DFT results

At the BEEF-vdW on rescaled rev-vdW-DF2 geometries level, In in place of one Al atom 2.4 Å below the Al(111) surface (remark: the same calculation in rev-vdW-DF2 missed its lab check on pure metals) shows a substitution energy (In taken from gaseous InH3 minus 3/2 H2, Al returned to solid Al) of -1.15 eV and a segregation energy (from the like site 4.7 Å deep, negative if this site is favored) of -0.05 eV.
According to CCSD(T)//ωB97X-D3(BJ), the gas-phase ion-pair formation e⁻ + MgCpH → MgH⁺ + Cp⁻ + e⁻ (remark: not checked against measurements) has a thermochemical threshold energy at 0 K of 8.85 eV.
According to rev-vdW-DF2, PH$_2$ adsorbed on the (111) facet of NiSi$_2$ with Si as the terminating layer (remark: this method missed its lab check) has a formation energy (against PH3(g) and H2(g)) of -0.76 eV.
At the transition-state theory on rev-vdW-DF2//r²SCAN+rVV10 level, the reaction Si-H* + MoOF4 → Si-F* + MoHOF3 on Si(100)-(2×1):H with one H per dimer atom (surface cell area 1.18 nm², p = 10 Pa) (remark: this method missed its lab check on sticking probabilities; an electron probably moves on adsorption) shows a log10 of the net rate per site in s⁻¹, ignoring competing reactions (150 °C) of -5.3, a log10 of the net rate per site in s⁻¹, ignoring competing reactions (250 °C) of -4.2, a log10 of the net rate per site in s⁻¹, ignoring competing reactions (350 °C) of -3.5 and a log10 of the net rate per site in s⁻¹, ignoring competing reactions (450 °C) of -2.9.
At the r²SCAN-D4/SMD//B3LYP-D4 with no outer waters level, the aqueous conversion of [Sb(C6H6O7)(OH)] (distorted seesaw, singlet, ligand bound by 1 alcohol O and 2 carboxyl O, protonated at carboxyl O ×2) to [Sb(C6H6O7)(OH)(H2O)] (seesaw, singlet, ligand bound by 1 alcohol O and 1 carboxyl O, protonated at carboxyl O ×2) (balanced by liquid water; ligand, in any protonation state: citrate) (remark: not checked against measurements) shows a standard Gibbs energy change at 25 °C of 8.3 kJ/mol.
According to LAK on r²SCAN geometries, an O atom (neighbours Ga at 1.81 Å (which has 3 O), Zn at 1.98 Å (4 O), In at 2.11 Å (5 O); 3.19 Å from the defect) at an O vacancy (charge +1; the missing O was bonded to 1 In, 1 Ga and 1 Zn; nearest metals Ga at 1.9 Å, Zn at 2.4 Å, In at 2.5 Å, Zn at 2.9 Å and In at 3.5 Å) in amorphous oxide with a metal composition of In:Ga:Zn = 4:2:3 (remark: a learned potential made the glass; it may ionize in a larger cell; this form is never the stable one in HSE06) has a net s spin on the atom (in its PAW sphere) of 0.007 electrons and a net p spin on the atom (in its PAW sphere) of 0.055 electrons.
At the r²SCAN+rVV10 level, SiH2Cl2 adsorbed on bare hexagonal La2O3(0001) (coverage 0.83 per nm², intact) (remark: at best metastable, as a reacted form is lower in r2SCAN+rVV10) shows a deformation energy of the surface of 0.42 eV, a deformation energy of the adsorbate of 1.39 eV, an interaction energy of the deformed adsorbate and surface of -3.15 eV, a nonlocal dispersion term of the adsorption energy of -0.30 eV, a zero-point energy change on adsorption of 0.03 eV and a highest harmonic wavenumber of the adsorbate of 2007 cm-1.
According to GGA-PBEsol, a cobalt substitutional on aluminum ($\mathrm{Co_{Al}}$) in cubic AlRh [Pm-3m] (remark: not checked against measurements) has a formation energy relative to that of Co's most stable site (extreme Rh-rich limit, where a native defect costs no energy) of 0.00 eV, a formation energy relative to that of Co's most stable site (extreme Al-rich limit, where a native defect costs no energy) of 2.85 eV and a formation energy relative to that of Co's most stable site (chemical potentials midway between their two extremes) of 1.01 eV.
According to r²SCAN+rVV10, the ligand transfer F* + TiCl4 → Cl* + TiFCl3, which hands Cl to a top Ga atom (originally bonded to 3 F and 2 O; already with 1 Cl in place of as many F) on surface-fluorinated β-Ga$_2$O$_3$(010), 11.6 F nm⁻² (1.37 nm² slab cell) (remark: the surface is metastable, as it has a lower form) has a Cl-Ga distance at the transition state (a bond that the reaction forms) of 2.32 Å, a Ti-F distance at the transition state (a bond that the reaction forms) of 1.90 Å, a Ti-Cl distance at the transition state (a bond that the reaction breaks) of 3.00 Å, a F-Ga distance at the transition state (a bond that the reaction breaks) of 1.97 Å and a lower bound on the transition state's imaginary frequency of 54 cm-1.
According to LAK on r²SCAN geometries, an In atom (bonded to 5 O; 3.57 Å from the defect) at interstitial H (charge +1; as a hydroxyl; nearest metals Zn at 2.4 Å, Zn at 2.5 Å, Zn at 2.7 Å, In at 3.1 Å and Ga at 3.4 Å) in amorphous InGaZnO4 of low density (5.53 g/cm³) (remark: such values missed their lab check, which had only other elements; a learned potential made the glass; includes a lasting rearrangement of the glass) has a quadrupole coupling C_Q of ¹¹⁵In of 189 MHz.
At the ωB97M-V//ωB97X-D3(BJ) level, the gas-phase dissociative electron attachment e⁻ + GeMeI2 → GeMeI⁻ + I (remark: not checked against measurements) shows a thermochemical threshold energy at 0 K of 0.08 eV.
At the B2GP-PLYP-D3(BJ)//ωB97X-D3(BJ) level, the gas-phase dissociation AlH(iPr) → Al(iPr) + H (remark: not checked against measurements) shows a bond dissociation energy at 0 K of 1.97 eV.
According to scalar-relativistic r²SCAN, the Rb + I system (two neutral atoms in free space) (minimum-energy electronic state among those found) has a highest occupied orbital energy (0.3 Å apart) of -4.01 eV, a highest occupied orbital energy (0.35 Å apart) of -3.62 eV, a highest occupied orbital energy (0.4 Å apart) of -2.84 eV, a highest occupied orbital energy (0.45 Å apart) of -3.45 eV, a highest occupied orbital energy (0.5 Å apart) of -4.51 eV and a highest occupied orbital energy (0.6 Å apart) of -4.39 eV.
According to harmonic transition-state theory on r²SCAN+rVV10//rev-vdW-DF2, Cl atom transfer from adsorbed MoOCl$_3$ to the Si-terminated Mo$_3$Si(110) surface, leaving MoOCl$_2$* (remark: the same calculation in rev-vdW-DF2 missed its lab check on barriers) has a log10 of the forward rate constant in s⁻¹ (200 °C) of 11.3, a log10 of the forward rate constant in s⁻¹ (300 °C) of 11.6, a log10 of the forward rate constant in s⁻¹ (400 °C) of 11.8, a log10 of the backward rate constant in s⁻¹ (300 °C, per site at unit coverages) of 9.3 and a log10 of the reaction probability per collision from the gas (300 °C) of 0.0.
At the RPA@PBEsol//r²SCAN+rVV10 level, atomic chlorine on Ru(0001) precovered with a monolayer of H at fcc hollow sites (adsorbate density 0.99 nm^-2) (remark: not checked against measurements) shows an adsorption energy (negative if bound) of -1.92 eV.
At the optB88-vdW//rev-vdW-DF2 level, c-C(CCH)CCHCHCH on IrAl(110) with mixed Al/Ir termination (remark: the same calculation in rev-vdW-DF2 missed its lab check) shows a formation energy (against CH4(g) and H2(g)) of 8.37 eV.
According to r²SCAN, Ga on Ge's site next to interstitial H in rutile GeO2 [P42/mnm] (charge 0, C1 symmetry, local vibrational mode: the highest of 3, mainly a stretch of O-H) has a harmonic wavenumber of 3383 cm-1, a harmonic wavenumber (D in place of the defect's H) of 2463 cm-1 and a harmonic wavenumber (¹⁸O in place of ¹⁶O at an O 0.98 Å from the defect's H) of 3373 cm-1.
At the GGA-PBEsol level, rhombohedral Ni$_2$LaSi [R-3m] shows a lattice constant a (hexagonal axes) of 3.971 Å and a lattice constant c (hexagonal axes) of 14.879 Å.
According to ωB97M-V//ωB97X-D3(BJ), the gas-phase dissociation AgCl(CNMe)⁺ → Ag(CNMe)⁺ + Cl (CNMe: methyl isocyanide) (remark: not checked against measurements) has a dissociation energy at 0 K of 0.78 eV.
According to transition-state theory on HSE06-D3(BJ)//r²SCAN+rVV10, H2 adsorbed on a full inhibitor layer of trimethoxy(propyl)silane (bound by Si(nPr)(OMe)3 + H* → SiC5H13O2* + CH4O; 2.5 per nm²) on a-HfO$_2$ (6.7 OH/nm²) (in-plane cell area 1.19 nm²) (remark: r2SCAN+rVV10 missed its lab check on layers' densities and losses; one patch of a glass that a learned potential made; the reference surface relaxed to a lower form) has a log10 of the rate constant of molecular desorption in s⁻¹ (150 °C) of 11.9, a log10 of the rate constant of molecular desorption in s⁻¹ (250 °C) of 11.9, a log10 of the rate constant of molecular desorption in s⁻¹ (350 °C) of 11.8 and a log10 of the rate constant of molecular desorption in s⁻¹ (450 °C) of 11.8.
At the PBEsol on rescaled r²SCAN geometries level, H trapped at a vacancy of Ta in TaB2 [P6/mmm] (H next to 1 B) (remark: not checked against measurements; the real crystal is probably full of vacancies, unlike this ideal one) shows a binding energy of interstitial H to the vacancy (positive if they attract, without zero-point energy) of 1.15 eV and a binding energy of interstitial H to the vacancy (positive if they attract, with zero-point energy from r2SCAN) of 1.17 eV.
At the r²SCAN + Boltzmann transport with a constant relaxation time level, hexagonal Zn$_4$NaSb$_3$ [P6$_3$/mmc] (r²SCAN geometry) (remark: this method missed its lab check on Hall coefficients for a constant mean free path; its Fermi surface is small, so slight doping could change this greatly; it has a gap, or nearly one, in some functional, so may be no metal; the mean Hall coefficient's sign depends on the scattering that is assumed; may not be converged; so anisotropic that a polycrystal's value can lie far from the mean) shows an ordinary weak-field Hall coefficient at 295 K (negative if electron-like) (field along a) of 102 ×10⁻¹⁰ m³/C, an ordinary weak-field Hall coefficient at 295 K (negative if electron-like) (field along c) of -560 ×10⁻¹⁰ m³/C and an ordinary weak-field Hall coefficient at 295 K (negative if electron-like) (averaged over directions) of -119 ×10⁻¹⁰ m³/C.
At the RPBE//r²SCAN+rVV10 level, the reaction Si2H6(g) → Si2H5* + H* (dissociative adsorption; Si2H5 goes to the Sb atom and H to the Si atom) at the two atoms of one dimer (bare Si and bare Sb) on 2×1 reconstruction of the clean Si(001) surface (in-plane supercell area 2.36 nm²) (remark: r2SCAN+rVV10 missed its lab check on barriers; the saddle covers only part of the step) shows an activation barrier (from the adsorbed state) of 0.26 eV and a transition-state energy (relative to the separated reactants) of 0.40 eV.
At the r²SCAN level, interstitial S in TiSi2 [Fddd] (S takes a site of Si and pushes that atom out, under 1 bar of S2, if no compound forms) (remark: not checked against measurements) shows a log10 of the solubility in S atoms per host atom (100 °C) of -27.3, a log10 of the solubility in S atoms per host atom (400 °C) of -17.3 and a log10 of the solubility in S atoms per host atom (800 °C) of -12.6.
According to HSE06//r²SCAN+rVV10, the removal of one surface atom as SiF3(g) on Si$_{0.5}$Ge$_{0.5}$(100)-(2×1), one Cl on each dimer atom, with 4.9 Cl nm⁻² subsequently substituted by F (1.23 nm² slab cell) (remark: not checked against measurements; a rebuilt layer, which a real surface needn't reach; an upper bound; one random arrangement of the alloy) has a removal energy (at the easiest site found, with any ligands taken from the surface) of 2.44 eV.
At the transition-state theory on rev-vdW-DF2//r²SCAN+rVV10 level, the ligand transfer F* + TiCl4 → Cl* + TiFCl3, which hands Cl to a top La atom (originally bonded to 9 F) on (0001) LaF$_3$ surface (1.33 nm² slab cell) (remark: r2SCAN+rVV10 missed its lab check on barriers; a higher saddle may lie on the way; other bonds change too; the products lie above the transition state; the saddle may be that of another motion) shows a log10 of the rate of crossing the barrier in s⁻¹ (from the gas at 1 Torr, per free site, 350 °C) of 4.2, a log10 of the rate constant of crossing the barrier in s⁻¹ (from the adsorbed state, 150 °C) of 7.2, a log10 of the rate constant of crossing the barrier in s⁻¹ (from the adsorbed state, 250 °C) of 8.1 and a log10 of the rate constant of crossing the barrier in s⁻¹ (from the adsorbed state, 350 °C) of 8.8.
According to r²SCAN+rVV10, Hf$_{0.5}$Zr$_{0.5}$O$_2$ (Pca2₁) doped with Ti at 6.25% of the cation sublattice ((111) epitaxial film, biaxial strain of -2%, alloy modelled by one Hf$_{15}$Zr$_{15}$Ti$_2$O$_{64}$ SQS, spatially uniform switching by oxygen transit through the metal planes, via Pbcm) (remark: not checked against measurements) has a switching barrier of 117.2 meV per formula unit, an energy of the reversed state relative to the start, with the dopants left in place of -2.3 meV per formula unit, a spontaneous polarization (half the charge switched along c) of 65.6 μC/cm² and a spontaneous polarization (normal to the film) of 39.1 μC/cm².
At the rev-vdW-DF2 with HSE06 band edges level, the fluorine interstitial ($\mathrm{F_{i}}$) in 2H-MoSe$_2$ [P6$_3$/mmc] (Δμ$_i$ = 0 for all elements, relative to the elemental phases) (remark: a lower state may be missing; not checked against measurements) shows a formation energy with Fermi level in mid gap of -1.40 eV and a most stable charge with Fermi level in mid gap of -1 e.
According to r²SCAN, wurtzite AlN with Mg on 8.33% of the cation sites and Hf on 8.33% of the cation sites ((0001) film at +3% biaxial strain, one quasi-random Al40Mg4Hf4N48 cell) (remark: not checked against measurements) has a static permittivity perpendicular to c (at fixed strain) of 8.91 and a static permittivity along c (at fixed strain) of 11.99.
According to HSE, Al substituting for Ga, with H added, near the a-HfO$_2$/a-InGaZnO$_4$ interface (d$_{int}$ = 6.4 Å (in a-InGaZnO$_4$, from interface #1)) (remark: one site in one model) has a net spin moment (charge state +1) of 0.00 μB.
At the a collision-limit estimate on ωB97M-V//PBE0-D3(BJ) level, the gas-phase reaction ZnH(OEt) → ZnH + OEt (remark: not checked against measurements; unsure, as CCSD(T) disagrees) shows a log10 of an upper bound on the high-pressure rate constant in s⁻¹ (200 °C) of -21.7, a log10 of an upper bound on the high-pressure rate constant in s⁻¹ (300 °C) of -14.8 and a log10 of an upper bound on the high-pressure rate constant in s⁻¹ (400 °C) of -9.9.
According to TASK on r²SCAN+rVV10 geometries, the short-circuited Ru(0001)/Pca2_1-Hf$_{0.5}$Zr$_{0.5}$O$_2$(111)/Ru(0001) heterostructure (ordered alloy, 6 cation layers thick, Ru (hcp) strained to the film's in-plane lattice, single up-polarized domain, abrupt interfaces, polarization zero at cubic fluorite, top interface enriched by 1/4 O per topmost cation) (remark: not checked against measurements) has an out-of-plane electric field in the film (negative if it opposes the polarization) of 0.9 MV/cm.